Relaxed structures from a DFT study of interstitial Si near the interface of SiO2 on Si3N4

They can include metastable forms and reference structures, such as a clean host or a free molecule. Learned potentials proposed many of the starting structures, and made any amorphous part.

A periodic cell (H11N81O75Si98, charge -4), relaxed in r2SCAN:
265
Lattice="11.3 0 0 0 11.3 0 0.0291 0.0511 25.4063" pbc="T T T"
O 6.332 10.079 0.081
Si 6.898 8.558 0.21
N 1.806 6.437 0.31
Si 3.246 9.672 0.287
O 10.537 10.539 0.322
O 9.017 5.909 0.351
N 10.741 7.831 0.411
Si 9.688 2.209 0.694
O 5.034 5.869 0.753
N 4.221 8.301 0.767
O 11.143 2.911 0.892
N 1.715 9.215 0.883
Si 1.205 1.969 1.035
N 3.83 11.078 1.043
Si 6.174 4.758 1.082
Si 5.567 10.86 1.243
N 8.367 3.065 1.285
Si 3.522 3.806 1.307
Si 10.045 6.585 1.418
N 6.339 0.992 1.546
O 2.614 2.497 1.61
N 5.14 3.46 1.658
N 9.321 0.826 1.826
N 6.68 7.884 1.777
Si 1.561 6.098 1.949
Si 10.682 11.078 1.894
N 11.238 5.469 1.977
Si 7.828 1.555 2.063
N 0.726 0.84 2.187
N 2.757 4.952 2.29
Si 5.083 8.33 2.337
N 7.161 5.24 2.425
Si 1.376 9.115 2.608
Si 5.56 2.102 2.673
N 5.275 9.968 2.733
Si 8.091 3.849 2.815
Si 3.82 10.917 2.846
N 9.211 7.086 2.894
N 11.05 9.716 2.855
Si 7.459 6.892 2.96
H 10.326 9.023 3.011
N 1.57 7.463 3.081
N 7.112 2.494 3.38
N 4.395 1.126 3.504
Si 11.043 4.588 3.463
H 3.745 6.749 3.45
N 2.455 10.116 3.512
N 4.478 7.415 3.65
N 0.951 3.4 3.69
N 9.541 3.828 3.74
Si 0.766 1.677 3.817
Si 2.491 4.213 3.821
H 9.794 1.861 4.179
N 10.544 1.254 4.471
N 3.713 3.434 4.616
N 11.252 5.966 4.615
Si 9.759 6.72 4.56
N 6.903 7.384 4.551
N 2.044 1.115 4.806
N 2.521 5.513 4.844
Si 1.495 6.803 4.772
Si 3.621 1.809 4.914
N 8.541 5.569 5.134
Si 1.986 10.705 5.123
Si 5.312 7.174 5.155
H 7.475 2.453 5.277
Si 9.107 4.018 5.49
N 0.441 10.451 5.735
N 9.359 7.82 5.826
Si 10.402 0.347 5.877
Si 7.872 6.879 5.917
N 8.16 2.703 5.99
N 4.992 5.659 5.956
Si 3.529 4.701 6.091
N 1.948 7.69 6.185
N 3.171 10.169 6.253
H 5.652 10.689 6.32
N 9.03 10.722 6.318
H 11.031 4.886 6.377
N 4.266 1.533 6.468
N 5.145 8.282 6.515
N 10.303 4.235 6.641
Si 3.438 8.531 6.787
Si 9.404 9.12 6.918
Si 4.427 11.186 6.944
N 10.881 0.874 7.399
N 2.315 5.164 7.425
Si 5.884 5.286 7.404
N 7.095 6.591 7.383
Si 4.438 2.997 7.461
Si 0.501 10.677 7.466
Si 7.517 2.498 7.606
N 6.156 3.571 7.592
Si 1.912 6.772 7.748
N 7.797 9.181 7.744
Si 6.415 8.167 7.84
Si 8.072 10.932 7.809
N 6.888 0.886 7.898
N 10.876 9.301 7.958
N 1.73 0.226 8.33
N 0.688 3.139 8.323
Si 10.361 3.765 8.263
N 3.236 7.726 8.309
N 9.005 2.727 8.546
Si 0.61 1.494 8.609
Si 2.086 4.022 8.693
N 4.358 10.964 8.651
N 4.988 5.568 8.826
N 3.397 2.955 8.868
N 0.674 6.971 8.944
N 8.987 11.202 9.239
Si 5.761 0.553 9.298
Si 0.329 8.607 9.327
Si 4.361 7.03 9.431
N 5.688 8.151 9.421
H 5.245 4.903 9.55
N 10.294 4.894 9.549
Si 2.799 10.944 9.552
Si 9.453 1.518 9.705
N 1.738 9.567 9.99
N 5.527 1.945 10.094
H 9.444 4.862 10.091
N 11.131 1.381 10.156
N 1.778 4.832 10.186
Si 0.331 5.746 10.189
N 6.554 10.628 10.221
Si 3.961 2.314 10.416
Si 8.089 11.174 10.696
N 3.037 0.792 10.831
N 10.848 8.637 10.838
Si 5.9 9.171 10.788
N 8.391 1.583 11.027
N 3.848 6.576 11.006
H 8.772 6.954 11.036
Si 3.007 5.04 11.367
Si 1.024 9.296 11.54
N 3.75 3.547 11.633
Si 9.947 7.496 11.736
Si 0.46 1.091 11.782
N 11.191 6.249 11.822
N 4.478 9.22 11.787
O 7.012 8.788 11.948
Si 3.715 7.75 12.259
N 8.675 10.772 12.285
N 0.441 10.64 12.361
N 1.983 8.109 12.471
Si 8.925 1.195 12.579
Si 2.769 0.713 12.652
N 10.474 1.819 12.78
O 2.268 5.473 12.777
Si 1.159 6.636 12.929
O 5.314 4.792 13.006
Si 7.355 10.012 13.009
Si 4.494 10.474 13.09
N 6.086 11.199 13.062
N 9.533 8.111 13.29
Si 4.345 3.359 13.37
O 3.487 1.904 13.464
H 10.11 8.922 13.507
N 4.558 7.188 13.733
O 8.046 1.577 13.877
O 5.723 2.62 13.941
Si 5.818 5.99 13.904
O 7.319 6.732 13.854
Si 1.2 10.876 13.919
Si 6.468 1.243 14.08
Si 11.146 2.057 14.29
O 1.056 3.119 14.28
Si 8.282 7.919 14.445
O 0.747 6.833 14.512
N 7.431 9.419 14.641
O 0.26 0.576 14.837
O 3.488 3.925 14.815
O 0.966 9.474 14.756
N 4.657 9.738 14.803
Si 4.347 8.1 15.154
O 6.044 5.291 15.373
Si 1.309 8.067 15.42
O 10.165 2.613 15.457
Si 2.145 3.312 15.46
O 6.316 0.549 15.568
Si 6.135 10.222 15.565
O 2.871 7.863 15.751
O 9.006 7.715 15.903
O 2.272 1.837 16.252
O 5.379 7.539 16.344
O 1.344 4.294 16.592
Si 6.105 6.128 16.72
O 10.26 5.701 16.9
O 0.696 8.137 16.937
Si 10.145 2.102 16.97
O 8.662 1.545 17.217
Si 9.118 6.8 17.214
O 6.04 9.953 17.215
Si 1.553 0.887 17.371
O 11.249 1.016 17.413
O 7.588 6.26 17.407
Si 0.048 4.662 17.507
O 1.833 10.557 17.472
O 5.29 5.233 17.779
O 10.457 3.372 17.92
Si 1.118 9.214 18.073
O 4.558 2.811 18.294
O 7.137 3.273 18.523
Si 7.832 1.807 18.551
O 9.536 7.533 18.636
Si 5.738 10.755 18.574
O 4.284 0.15 18.738
O 6.715 0.706 18.748
O 2.166 1.538 18.747
Si 5.664 3.946 18.654
O 11.016 9.702 18.743
O 0.499 5.266 18.944
Si 3.739 1.642 19.067
O 2.007 8.397 19.212
Si 9.886 8.849 19.513
O 8.883 1.552 19.757
O 8.493 9.631 19.755
O 5.952 9.835 19.922
O 5.637 4.571 20.15
O 3.788 6.568 20.205
Si 0.688 5.007 20.515
Si 2.456 7.477 20.479
O 3.888 2.13 20.61
O 1.789 3.825 20.679
Si 7.294 9.84 20.833
O 1.297 6.445 21.018
O 10.508 8.724 21.033
Si 4.784 5.593 21.057
Si 8.883 0.98 21.259
O 10.622 4.533 21.317
Si 3.084 3.241 21.456
O 7.589 11.302 21.534
O 10.17 0.046 21.578
O 2.874 8.468 21.707
O 5.789 6.48 21.941
O 3.924 4.541 21.955
O 7.241 8.666 21.961
O 8.928 2.376 22.095
Si 10.786 9.94 22.1
O 1.073 10.238 22.319
Si 10.036 3.512 22.476
O 2.633 2.422 22.75
Si 6.814 7.349 22.834
Si 2.158 9.204 22.945
O 11.282 2.626 22.973
O 8.103 6.433 23.231
O 10.123 9.452 23.483
Si 1.404 2.884 23.663
O 9.371 4.303 23.722
O 1.445 4.564 23.736
O 1.26 8.141 23.779
O 3.684 6.496 23.968
O 3.202 9.815 24.035
Si 8.357 5.346 24.435
N 6.129 7.725 24.35
Si 2.544 5.458 24.561
H 9.576 1.768 24.73
O 1.526 1.808 24.867
O 6.956 4.728 25.002
Si 4.723 7.105 25.098
Si 9.985 9.23 25.079
O 3.373 4.198 25.152
O 8.464 8.833 25.299
Si 1.095 7.961 25.378

A periodic cell (H11N81O75Si98, charge -3, net moment 1 μB), relaxed in r2SCAN:
265
Lattice="11.3 0 0 0 11.3 0 0.0291 0.0511 25.4063" pbc="T T T"
O 6.324 10.112 0.095
Si 6.888 8.589 0.217
N 1.81 6.451 0.318
Si 3.236 9.709 0.288
O 10.525 10.564 0.312
O 9.006 5.914 0.359
N 10.739 7.843 0.405
Si 9.671 2.232 0.682
O 5.01 5.901 0.776
N 4.211 8.34 0.779
O 11.13 2.926 0.892
N 1.701 9.242 0.864
Si 1.192 1.986 1.042
Si 6.146 4.787 1.094
N 3.814 11.119 1.052
N 8.351 3.09 1.279
Si 3.504 3.819 1.32
Si 5.548 10.892 1.25
Si 10.037 6.603 1.41
N 6.313 1.023 1.569
O 2.596 2.514 1.635
N 5.118 3.492 1.699
N 9.299 0.848 1.811
N 6.662 7.926 1.792
Si 10.659 11.105 1.884
N 11.231 5.488 1.977
Si 1.553 6.118 1.953
Si 7.812 1.584 2.059
N 0.712 0.859 2.192
N 2.743 4.96 2.311
Si 5.066 8.378 2.349
N 7.145 5.269 2.425
Si 1.351 9.151 2.58
Si 5.55 2.13 2.7
Si 8.079 3.88 2.803
N 11.024 9.738 2.835
N 5.253 10.019 2.752
N 9.195 7.111 2.884
Si 3.8 10.979 2.86
Si 7.441 6.919 2.956
H 10.305 9.037 2.974
N 1.54 7.502 3.069
N 7.108 2.527 3.384
Si 11.03 4.607 3.455
H 3.702 6.817 3.466
N 2.427 10.157 3.484
N 4.366 1.198 3.572
N 0.932 3.419 3.712
N 9.533 3.843 3.726
N 4.456 7.459 3.662
Si 0.758 1.692 3.821
Si 2.457 4.241 3.848
H 9.786 1.899 4.136
N 10.515 1.265 4.426
Si 9.727 6.727 4.537
N 11.226 5.986 4.613
N 6.883 7.41 4.556
N 2.02 1.129 4.846
N 3.595 3.479 4.807
N 2.509 5.6 4.803
Si 1.449 6.861 4.753
Si 3.595 1.838 5.037
N 8.49 5.573 5.085
Si 1.949 10.708 5.09
H 7.484 2.436 5.226
Si 5.296 7.202 5.154
Si 9.076 4.036 5.463
N 0.387 10.419 5.663
Si 10.352 0.325 5.798
N 9.34 7.792 5.835
Si 7.845 6.871 5.911
N 8.157 2.695 5.95
N 4.964 5.673 5.966
Si 3.458 4.815 6.059
N 1.903 7.726 6.187
N 3.151 10.151 6.188
H 5.633 10.696 6.269
N 8.999 10.683 6.27
H 10.905 5.018 6.394
N 5.126 8.289 6.53
N 4.251 1.536 6.591
N 10.211 4.33 6.655
Si 3.415 8.538 6.781
Si 9.381 9.094 6.909
Si 4.39 11.142 6.896
N 10.818 0.871 7.315
N 2.264 5.214 7.375
Si 5.854 5.277 7.403
N 7.07 6.581 7.38
Si 0.434 10.661 7.382
Si 7.543 2.494 7.559
N 6.19 3.584 7.611
Si 1.862 6.824 7.741
N 7.777 9.172 7.743
Si 6.396 8.157 7.842
Si 8.073 10.915 7.761
N 6.888 0.868 7.853
Si 4.644 2.718 7.928
N 10.841 9.308 7.959
N 1.701 0.212 8.146
N 0.625 3.167 8.248
Si 10.309 3.796 8.249
N 3.213 7.728 8.306
Si 0.597 1.503 8.467
N 9 2.712 8.512
Si 1.977 4.099 8.63
N 4.327 10.828 8.598
N 3.252 3.088 8.847
N 4.966 5.578 8.826
N 0.626 7.017 8.952
Si 5.72 0.439 9.161
N 8.959 11.187 9.203
Si 4.346 7.047 9.429
N 5.681 8.168 9.439
Si 0.321 8.667 9.351
Si 2.714 10.978 9.418
Si 9.48 1.493 9.646
N 5.172 1.947 9.554
N 10.264 4.903 9.558
H 5.28 4.977 9.58
N 1.764 9.588 9.922
N 11.159 1.331 10.028
H 9.425 4.858 10.117
N 1.742 4.878 10.152
Si 0.294 5.78 10.181
N 6.498 10.702 10.262
Si 3.659 2.301 10.351
N 2.656 0.919 10.606
Si 8.086 11.207 10.671
Si 5.928 9.18 10.808
H 8.858 7.108 10.946
N 10.94 8.774 10.926
N 8.402 1.609 10.968
N 3.869 6.565 11.013
Si 2.991 5.031 11.327
Si 0.807 1.198 11.513
Si 1.183 9.381 11.532
N 3.724 3.511 11.605
Si 10.006 7.584 11.73
N 11.201 6.304 11.8
O 7.121 8.799 11.886
N 4.545 9.196 11.88
N 8.786 10.796 12.218
Si 3.754 7.706 12.301
N 0.904 10.852 12.335
Si 9.04 1.238 12.499
N 2.038 8.119 12.473
N 10.595 1.846 12.662
O 2.262 5.458 12.742
Si 1.181 6.647 12.902
O 5.325 4.671 13.047
Si 7.54 9.97 12.991
N 6.231 11.112 13.04
Si 4.718 10.323 13.242
N 9.563 8.076 13.31
O 3.182 1.924 13.43
Si 4.252 3.294 13.364
H 10.209 8.775 13.672
O 8.075 1.65 13.751
O 7.307 6.701 13.809
N 4.558 7.082 13.77
O 5.559 2.39 13.867
Si 5.837 5.894 13.915
Si 6.551 1.178 14.04
Si 1.214 10.858 14.017
Si 3.293 0.475 14.13
Si 11.127 2.108 14.212
O 0.998 3.213 14.312
Si 8.311 7.835 14.443
O 0.781 6.817 14.491
N 7.599 9.395 14.635
O 0.816 9.428 14.698
O 0.264 0.628 14.772
O 3.474 3.909 14.817
N 4.908 9.564 14.865
Si 4.407 7.996 15.205
O 10.12 2.575 15.408
O 6.135 5.227 15.383
Si 1.299 8.06 15.404
O 6.489 0.484 15.539
Si 2.097 3.374 15.482
Si 6.333 10.155 15.614
O 2.875 7.971 15.699
O 8.978 7.601 15.911
O 2.207 1.898 16.28
O 5.35 7.411 16.428
O 1.375 4.377 16.616
Si 6.127 6.022 16.762
Si 10.147 2.074 16.926
O 10.253 5.665 16.931
O 0.712 8.115 16.924
O 8.664 1.539 17.218
Si 9.105 6.745 17.261
O 6.19 9.911 17.254
Si 1.536 0.871 17.377
O 11.232 0.963 17.371
O 1.829 10.536 17.434
Si 0.06 4.656 17.537
O 7.585 6.193 17.484
O 5.279 5.11 17.766
O 10.518 3.322 17.885
Si 1.131 9.193 18.069
O 4.591 2.724 18.327
Si 7.865 1.781 18.573
O 7.165 3.243 18.57
O 9.538 7.517 18.649
Si 5.791 10.718 18.597
O 4.313 0.081 18.726
Si 5.677 3.874 18.696
O 11.027 9.675 18.733
O 6.735 0.691 18.775
O 2.18 1.47 18.755
O 0.479 5.253 18.978
Si 3.754 1.565 19.09
O 2.022 8.377 19.202
Si 9.902 8.833 19.526
O 8.929 1.518 19.76
O 8.514 9.619 19.774
O 5.979 9.809 19.948
O 5.645 4.551 20.166
O 3.801 6.552 20.208
Si 0.695 4.998 20.547
Si 2.473 7.466 20.484
O 3.873 2.076 20.628
O 1.79 3.805 20.684
Si 7.32 9.826 20.86
O 1.317 6.436 21.031
O 10.538 8.716 21.037
Si 4.789 5.576 21.069
Si 8.906 0.969 21.272
O 10.628 4.537 21.35
Si 3.084 3.213 21.46
O 7.611 11.292 21.549
O 10.194 11.342 21.592
O 2.89 8.47 21.701
O 3.926 4.516 21.955
O 5.784 6.471 21.957
O 7.257 8.656 21.984
O 8.932 2.373 22.094
Si 10.806 9.934 22.107
O 1.091 10.24 22.322
Si 10.029 3.511 22.496
O 2.628 2.413 22.764
Si 6.806 7.346 22.852
Si 2.176 9.206 22.942
O 11.276 2.63 23
O 8.092 6.429 23.249
O 10.13 9.445 23.483
Si 1.404 2.891 23.674
O 9.346 4.292 23.74
O 1.45 4.572 23.741
O 1.277 8.138 23.771
O 3.685 6.51 23.977
O 3.212 9.83 24.035
Si 8.338 5.343 24.449
N 6.121 7.745 24.365
Si 2.546 5.47 24.566
H 9.56 1.788 24.721
O 1.532 1.821 24.883
O 6.927 4.745 25.017
Si 4.711 7.134 25.113
Si 9.979 9.246 25.078
O 3.372 4.211 25.167
O 8.457 8.854 25.31
Si 1.094 7.973 25.369

A periodic cell (H11N81O75Si98, charge -2), relaxed in r2SCAN:
265
Lattice="11.3 0 0 0 11.3 0 0.0291 0.0511 25.4063" pbc="T T T"
O 6.338 10.145 0.108
Si 6.895 8.619 0.222
N 1.832 6.484 0.325
Si 3.24 9.748 0.286
O 10.525 10.587 0.332
O 9.023 5.926 0.355
N 10.751 7.872 0.417
Si 9.682 2.26 0.695
O 5.016 5.938 0.788
N 4.218 8.381 0.791
O 11.134 2.957 0.932
N 1.707 9.28 0.868
Si 1.195 2.012 1.051
Si 6.155 4.821 1.087
N 3.821 11.159 1.059
N 8.353 3.111 1.28
Si 3.518 3.833 1.298
Si 5.555 10.924 1.255
Si 10.049 6.621 1.4
N 6.321 1.052 1.584
O 2.61 2.532 1.634
N 5.128 3.523 1.703
N 9.313 0.881 1.845
N 6.666 7.964 1.809
Si 1.57 6.139 1.95
Si 10.665 11.128 1.896
N 11.249 5.51 1.976
Si 7.822 1.61 2.069
N 0.721 0.884 2.214
N 2.755 4.962 2.308
N 7.154 5.293 2.424
Si 5.072 8.422 2.358
Si 1.358 9.195 2.576
Si 5.566 2.167 2.699
Si 8.089 3.905 2.8
N 5.255 10.065 2.768
Si 7.448 6.939 2.946
N 9.204 7.115 2.886
N 11.034 9.771 2.864
Si 3.805 11.029 2.861
H 10.322 9.056 2.969
N 1.536 7.543 3.061
N 7.116 2.559 3.395
Si 11.04 4.612 3.436
H 3.689 6.888 3.479
N 2.442 10.189 3.494
N 4.361 1.269 3.588
N 0.944 3.423 3.718
N 9.553 3.843 3.716
N 4.47 7.494 3.679
Si 0.772 1.694 3.842
Si 2.449 4.241 3.834
H 9.781 1.81 4.157
N 10.557 1.269 4.502
Si 9.731 6.717 4.528
N 11.234 5.989 4.612
N 6.902 7.387 4.568
N 2.492 5.663 4.711
Si 1.418 6.913 4.722
N 2.042 1.143 4.881
N 3.519 3.523 4.952
Si 3.606 1.861 5.081
N 8.515 5.549 5.103
Si 1.981 10.716 5.106
H 7.514 2.434 5.21
Si 5.318 7.218 5.157
Si 9.118 4.014 5.456
N 0.452 10.419 5.732
N 9.356 7.777 5.833
Si 10.42 0.311 5.867
N 8.185 2.68 5.943
Si 3.39 4.981 5.946
Si 7.869 6.849 5.916
N 4.943 5.673 5.997
N 1.938 7.682 6.198
N 3.163 10.136 6.216
H 5.663 10.687 6.209
N 9.057 10.67 6.301
H 10.941 4.988 6.394
N 5.154 8.286 6.538
N 4.297 1.511 6.612
N 10.265 4.278 6.648
Si 3.438 8.518 6.794
Si 9.427 9.07 6.911
Si 4.435 11.1 6.882
N 10.884 0.827 7.401
N 2.377 5.128 7.357
Si 5.876 5.26 7.414
N 7.084 6.548 7.378
Si 7.571 2.458 7.536
N 6.161 3.54 7.547
Si 0.513 10.639 7.464
Si 1.919 6.757 7.737
N 7.817 9.141 7.748
N 6.923 0.822 7.834
Si 8.125 10.881 7.779
Si 6.43 8.135 7.854
Si 4.779 2.535 8.012
N 10.89 9.259 7.951
Si 10.349 3.753 8.248
N 1.749 0.197 8.329
N 0.677 3.119 8.27
N 3.252 7.677 8.302
N 9.007 2.69 8.517
Si 0.613 1.468 8.59
Si 2.058 4.01 8.637
N 4.383 10.772 8.581
N 3.344 2.976 8.832
N 4.978 5.517 8.83
N 0.67 6.906 8.909
Si 5.785 0.346 9.163
N 8.981 11.173 9.237
Si 0.331 8.55 9.317
Si 4.377 7 9.437
N 5.714 8.109 9.437
Si 2.815 10.852 9.523
N 5.329 1.893 9.565
N 10.297 4.843 9.563
H 5.307 4.93 9.591
Si 9.454 1.491 9.695
N 1.751 9.503 9.968
N 11.133 1.368 10.135
N 1.806 4.814 10.135
H 9.468 4.784 10.137
Si 0.335 5.7 10.194
N 6.534 10.62 10.256
Si 3.837 2.261 10.379
Si 8.096 11.152 10.701
N 3.131 0.707 10.799
N 10.863 8.578 10.828
Si 5.908 9.122 10.816
N 8.371 1.571 11.009
N 3.876 6.535 11.003
H 8.783 6.904 11.041
Si 3.041 4.998 11.333
Si 1.039 9.241 11.531
N 3.813 3.492 11.572
Si 9.955 7.446 11.745
Si 0.469 1.063 11.766
N 11.207 6.199 11.819
N 4.487 9.178 11.792
O 7.046 8.773 11.942
Si 3.728 7.704 12.268
N 0.47 10.604 12.33
N 8.685 10.759 12.275
N 1.996 8.05 12.445
Si 8.935 1.183 12.571
Si 2.774 0.653 12.67
O 2.281 5.398 12.735
N 10.49 1.795 12.759
Si 1.183 6.576 12.926
O 5.288 4.761 13.002
Si 7.376 9.992 13.023
N 6.095 11.179 13.043
Si 4.513 10.428 13.111
N 9.535 8.066 13.292
O 3.51 1.869 13.412
Si 4.356 3.324 13.389
H 10.155 8.83 13.556
N 4.554 7.149 13.733
O 7.308 6.704 13.846
O 8.057 1.556 13.866
O 5.741 2.589 13.926
Si 5.815 5.951 13.914
Si 1.185 10.839 13.916
Si 6.483 1.211 14.087
Si 11.14 2.028 14.291
O 1.072 3.065 14.264
O 0.785 6.789 14.505
Si 8.281 7.88 14.452
N 7.438 9.392 14.642
O 0.999 9.422 14.717
O 0.23 0.529 14.809
O 3.487 3.873 14.801
N 4.674 9.703 14.793
Si 4.36 8.065 15.159
O 10.164 2.594 15.445
O 6.039 5.249 15.373
Si 1.327 8.029 15.428
Si 2.138 3.278 15.469
O 6.326 0.513 15.562
Si 6.143 10.188 15.59
O 2.888 7.832 15.761
O 9.009 7.691 15.901
O 2.267 1.802 16.244
O 5.416 7.515 16.319
O 1.348 4.276 16.575
Si 6.121 6.095 16.723
O 10.284 5.699 16.898
O 0.698 8.13 16.927
Si 10.14 2.097 16.97
O 8.65 1.563 17.207
Si 9.13 6.783 17.224
O 6.014 9.935 17.226
Si 1.547 0.874 17.387
O 11.243 1.003 17.393
O 7.605 6.224 17.394
Si 0.062 4.655 17.511
O 1.828 10.545 17.467
O 5.287 5.23 17.784
O 10.469 3.366 17.912
Si 1.113 9.205 18.076
O 4.541 2.821 18.316
Si 7.824 1.811 18.549
O 7.122 3.273 18.534
O 9.532 7.526 18.639
Si 5.724 10.756 18.586
O 4.274 0.159 18.746
O 6.715 0.698 18.724
Si 5.654 3.95 18.677
O 11.007 9.691 18.734
O 2.154 1.54 18.752
O 0.52 5.259 18.943
Si 3.727 1.648 19.087
O 2.007 8.396 19.208
Si 9.878 8.847 19.519
O 8.881 1.558 19.746
O 8.483 9.626 19.757
O 5.943 9.843 19.931
O 5.636 4.59 20.166
O 3.792 6.583 20.22
Si 0.69 5.021 20.522
Si 2.458 7.49 20.486
O 3.872 2.133 20.631
O 1.784 3.836 20.704
Si 7.288 9.856 20.836
O 1.295 6.461 21.022
O 10.506 8.74 21.038
Si 4.784 5.611 21.076
Si 8.879 0.997 21.253
O 10.616 4.557 21.319
Si 3.083 3.256 21.474
O 7.585 11.321 21.527
O 10.167 0.066 21.578
O 2.874 8.495 21.707
O 3.923 4.558 21.975
O 5.78 6.5 21.972
O 7.231 8.697 21.978
O 8.925 2.395 22.086
Si 10.783 9.962 22.098
O 1.068 10.266 22.324
Si 10.021 3.538 22.47
O 2.63 2.451 22.779
Si 6.802 7.386 22.849
Si 2.164 9.241 22.939
O 11.269 2.666 22.995
O 8.095 6.479 23.254
O 10.122 9.48 23.491
Si 1.394 2.922 23.671
O 9.341 4.322 23.72
O 1.442 4.603 23.763
O 1.277 8.169 23.781
O 3.692 6.549 23.984
O 3.203 9.865 24.037
Si 8.345 5.376 24.434
N 6.126 7.78 24.375
Si 2.556 5.5 24.558
H 9.589 1.804 24.737
O 1.512 1.854 24.89
O 6.935 4.78 25.017
Si 4.716 7.171 25.119
Si 9.984 9.272 25.081
O 3.393 4.241 25.153
O 8.469 8.873 25.342
Si 1.105 8.003 25.374
